| Compound | System | Functional | Remark | Result |
|---|---|---|---|---|
| β-Si3N4(0001) with 6.0 OH and 6.0 NH per nm² | etch step (*N)2(*NH)Si(OH) + H2O(g) + H2O(g) → (*N)2Si(OH)2···*NH2 + H2O(g) (H2O adding across the Si-N back bond (to *NH), with a second H2O as the proton's relay), 1.50 nm² cell | HSE06-D3(BJ)//r2SCAN+rVV10 | r2SCAN+rVV10 missed its lab check on barriers; a higher saddle may lie on the way; the surface is metastable, as it has a lower form | reaction barrier measured from the adsorbed initial state 2.98 eV; ΔE‡ measured from the separated reactants 1.77 eV; reverse barrier height measured from the adsorbed product state 1.22 eV |
| fluorinated anatase TiO2(101) with an F coverage of 10.3 nm⁻² | ligand transfer F* + AlCl(CH3)2 → CH3* + AlFCl(CH3), which hands CH3 to a top Ti atom (originally bonded to 4 O and 2 F), lateral cell area of 1.16 nm² | rev-vdW-DF2//r2SCAN+rVV10 | r2SCAN+rVV10 missed its lab check on barriers; a higher saddle may lie on the way; its electronic state is in doubt; the path was followed in a higher electronic state | reaction barrier with respect to the adsorbed reactant 0.70 eV |
| α-cristobalite SiO2(101) with 4.9 single silanols per nm² | etch step (*O)ZrF3 + HCl(g) → *OH + ZrClF3(g) (HCl breaking the last Zr-O back bond; once the site has reacted with 2 HF; Zr in place of the reacting Si atom; the site also has a dative bond to *OH), 1.63 nm² cell | r2SCAN+rVV10 | this method missed its lab check on barriers | reaction barrier measured from the adsorbed initial state 0.33 eV; ΔE‡ measured from the separated reactants -0.05 eV; reverse barrier height measured from the adsorbed product state 0.33 eV; ΔE_overall (maximum of later-state minus earlier-state energy, incl. desorption) 1.48 eV |
| fluorinated alpha-Al2O3(0001), 10.2 F/nm² | ligand transfer F* + Sn(acac)2 → acac* + SnF(acac), which hands acac to a top Al atom (originally bonded to 2 O and 2 F), lateral cell area of 1.37 nm² | ωB97M-V//r2SCAN+rVV10 | r2SCAN+rVV10 missed its lab check on barriers; a lower path may exist; the saddle covers only part of the step; the saddle may be that of another motion; the starting site has a lower form | reaction barrier with respect to the adsorbed reactant 0.14 eV; energy of the TS referenced to the separated reactants -0.41 eV; Ea,rev (from the adsorbed products) 2.10 eV |
| clean Ge(001)-2×1 | reaction Si(SiH3)4(g) → Si(SiH3)3* + SiH3* (dissociative adsorption; the two halves go to facing atoms of two dimer rows) at whichever two nearby dimer atoms give the lowest path (bare Ge and bare Ge), 2.56 nm² cell | RPBE//r2SCAN+rVV10 | r2SCAN+rVV10 missed its lab check on barriers | activation energy with respect to the adsorbed reactant 0.59 eV; apparent barrier referenced to separated reactants 1.39 eV; energy barrier of the reverse step 1.66 eV; effective energy barrier (largest climb from any state to any later state on the path) 1.39 eV |
| otherwise H-covered Si(001)-2×1 | reaction Sb(CH3)3(g) → Sb(CH3)2* + CH3* (dissociative adsorption) at the two atoms of one dimer (bare Si and bare Si), 2.36 nm² cell | RPBE//r2SCAN+rVV10 | r2SCAN+rVV10 missed its lab check on barriers | ΔE‡ relative to the adsorbed reactants 1.30 eV; E(TS) − E(separated reactants) 0.82 eV; Ea (reverse) 2.86 eV |
| amorphous InGaZnO4 with no terminating surface groups | reaction SiCl4 → SiCl3* + Cl* (dissociative adsorption), periodic cell with a 1.16 nm² cross section | HSE06-D3(BJ)//r2SCAN+rVV10 | r2SCAN+rVV10 missed its lab check on barriers; one patch of a glass that a learned potential made | ΔE‡ relative to the adsorbed reactants 0.27 eV; E(TS) − E(separated reactants) -0.89 eV; Ea (reverse) 2.15 eV; overall Ea (max. rise from any state to a later state) 0.27 eV |
| hydroxylated hexagonal La2O3(0001), with 10.0 OH per nm² | etch step *La + *OH + HF(g) → *La-F + H2O(g) (HF turning OH into H2O), periodic slab with a lateral area of 1.20 nm² | r2SCAN+rVV10 | not checked against measurements; a higher saddle may lie on the way; the saddle covers only a later part of the step; the surface has many forms, and lower ones may exist; the surface is metastable, as it has a lower form | kinetic barrier from the starting point of the reaction pathway 0.46 eV; ΔE‡ measured from the separated reactants -1.31 eV |
| uncovered TiN(100) surface | reaction W(CO)6 → W(CO)5* + CO* (dissociative adsorption), 1.16 nm² slab cell | rev-vdW-DF2//r2SCAN+rVV10 | r2SCAN+rVV10 missed its lab check on barriers; a higher saddle may lie on the way; its electronic state is in doubt; the saddle covers only a later part of the step; the saddle may be that of another motion | reaction barrier referenced to the starting point of the path 0.05 eV; apparent barrier referenced to separated reactants -1.22 eV; effective energy barrier (largest climb from any state to any later state on the path) 0.05 eV |
| β-Ga2O3(010), hydroxylated, terminal OH 5.8 nm⁻², bridging OH 5.8 nm⁻² | reaction O-H* + O-Ga(NMe2)2* → (O)2Ga(NMe2)* + HNMe2 (later ligand exchange; following O-H* + Ga(NMe2)3 → O-Ga(NMe2)2* + HNMe2; the grafted Ga is bonded to one O and one OH of the surface), 1.37 nm² slab cell | r2SCAN+rVV10 | this method missed its lab check on barriers; other bonds change too | activation barrier from an intermediate 0.39 eV; reverse barrier relative to an intermediate state 0.18 eV; ΔE‡_overall, largest rise from any state to a subsequent one, desorption step included 1.11 eV |
| hydroxylated m-HfO2(-111) slab carrying 2.3 terminal OH and 2.3 bridging OH groups per square nanometre | reaction O-H* + GeCl4 → O-GeCl3* + HCl (first ligand exchange), periodic cell with a 1.31 nm² cross section | rev-vdW-DF2//r2SCAN+rVV10 | r2SCAN+rVV10 missed its lab check on barriers; other bonds change too; the saddle may be that of another motion | Ea, measured from an intermediate 0.99 eV; E(TS) − E(separated reactants) -0.73 eV; reverse reaction barrier, measured from an intermediate 0.66 eV |
| clean GaAs (110) facet | reaction Ga(CH3)3(g) → Ga(CH3)2* + CH3* (dissociative adsorption; Ga(CH3)2 goes to the Bi atom and CH3 to the Ga atom) at two bonded surface atoms (bare Ga and bare Bi), 1.35 nm² slab cell | HSE06-D3(BJ)//r2SCAN+rVV10 | r2SCAN+rVV10 missed its lab check on barriers; a barrierless path may exist | activation energy with respect to the adsorbed reactant 0.18 eV; apparent barrier referenced to separated reactants -0.55 eV; energy barrier of the reverse step 0.76 eV; effective energy barrier (largest climb from any state to any later state on the path) 0.18 eV |
| hydroxylated wurtzite ZnO(0001), with 5.6 bridging OH per nm² | reaction O-H* + InMe2(dmp) → O-InMe(dmp)* + CH4 (first ligand exchange; dmp = 3-dimethylaminopropyl), 1.08 nm² cell | ωB97M-V//r2SCAN+rVV10 | r2SCAN+rVV10 missed its lab check on barriers; the polar slab has an unscreened field | activation barrier from an intermediate 1.15 eV; apparent barrier referenced to separated reactants -0.66 eV; activation energy of the reverse reaction starting from the adsorbed products 1.24 eV |
| hydrogenated amorphous silicon carbide (a-SiC:H, 42 at.% H, Si40C44H60 cell) | reaction Si-Si + H2S → Si-SH + H-Si of one molecule with one Si-Si bond, at the bond with the lowest-energy activated complex found | r2SCAN on r2SCAN+rVV10 geometries | barely checked against measurements; the glass is a bond-switching model; probably about 0.2 eV too low, to judge by coupled cluster on molecules | energy barrier relative to the most stable pre-reaction complex at the bond 1.20 eV |
| hydrogenated amorphous silicon, with 10% H (modelled as H12Si108) | reaction Si-Si + CH3OH → Si-OCH3 + H-Si of one molecule with one Si-Si bond, at one 2.43 Å bond picked for a low product, with the attacked Si bonded to 4 Si, and the leaving Si to 4 Si at angles of 62°, 91° and 119° to the bond | rev-vdW-DF2 on r2SCAN+rVV10 geometries | barely checked against measurements; a learned potential made the glass; other bonds change too; probably about 0.2 eV too low, to judge by coupled cluster on molecules; next to no barrier is left with zero-point energy; a higher saddle may lie on the way | energy barrier relative to the most stable pre-reaction complex at the bond 0.14 eV |
| Si0.5Ge0.5(100)-(2×1), with one Cl on each dimer atom | etch step (*Si)2SiCl2 + HCl(g) → (*Si)SiCl3 + *SiH (HCl breaking the Si-Si back bond; once the site has reacted with 1 Cl2), at the Si that starts bonded to Cl at 2.04, Cl at 2.06, Si at 2.33 and Si at 2.33 Å, whose 2.33 Å bond breaks, 1.22 nm² cell | rev-vdW-DF2//r2SCAN+rVV10 | r2SCAN+rVV10 missed its lab check on barriers; includes the strain of a crowded layer; one random arrangement of the alloy | reaction barrier measured from the adsorbed initial state 1.71 eV; ΔE‡ measured from the separated reactants 1.55 eV; Ea (reverse) 2.08 eV; overall reaction barrier, taken as the greatest climb from any state to one after it 1.71 eV |